DFT results

formula	case	theory	remark	result
pristine (001) facet of C54-type TiSi<sub>2</sub>	surface Ti atom (bonded to 8 Si, and to F of the adsorbate; 0.1 Å above the adsorbate-free surface's top heavy atom) beside reacted SiMe3F (split into C3H9Si (on Si and Ti) and F (on Ti)), coverage 0.64 per nm²	RPBE ΔSCF on r2SCAN+rVV10 geometries	its lab check passed, but had no case like this; the thin slab distorts; the surface is metastable, as it has a lower form; its calibration, in a metal, may not carry over; other products may be lower	Ti 2p3/2 BE (vs. E<sub>F</sub>, one-point calibration to experiment) 454.47 eV
bare Ti(0001)	surface Ti atom (bonded to 2 H and 9 Ti, and to Si of the adsorbate; 0.2 Å above the adsorbate-free surface's top heavy atom) beside the adsorbed product of the step SiH4 → SiH3* + H*, coverage 0.84 per nm²	RPBE ΔSCF on r2SCAN+rVV10 geometries	its lab check passed, but had no case like this; the product may have lower forms	Ti 2p3/2 BE (vs. E<sub>F</sub>, one-point calibration to experiment) 453.74 eV; titanium 2p3/2 core-electron binding energy shift (ΔCEBE) from the same level in the substrate 0.00 eV
(001)-oriented anatase TiO<sub>2</sub> after surface hydroxylation (4.7 × 10¹⁴ terminal OH groups/cm²)	surface Ti atom (bonded to 6 O; 1.5 Å below the adsorbate-free surface's top heavy atom; Ti-O 1.81 to 2.16 Å) beside intact adsorbed ZrCl4, coverage 0.78 per nm²	PBEsol ΔSCF on r2SCAN+rVV10 geometries	its lab check passed, but had no case like this; the real surface's full reconstruction is left out; its calibration, in a metal, may not carry over; less sure, as electrons probably drifted into a level that the hole pulls down; less sure for a transition metal in a compound	Ti 2p3/2 binding energy (referenced to the vacuum level of the adsorbate-free surface, calibrated to one measured line) 462.77 eV
bare Ge(100) in the p(2×2) buckled-dimer reconstruction	Ti atom (in C6H18N3Ti; bonded to 3 N, and to Ge of the surface) of the adsorbed product of the step Ti(NMe2)4 → Ti(NMe2)3* + NMe2*, coverage 0.78 per nm²	HSE06 ΔSCF on r2SCAN+rVV10 geometries	its lab check passed, but had no case like this; its calibration, in a metal, may not carry over; the product may have lower forms; less sure, as electrons probably drifted into a level that the hole pulls down; less sure for a transition metal in a compound	Ti 2p3/2 binding energy (referenced to the vacuum level of the adsorbate-free surface, calibrated to one measured line) 460.21 eV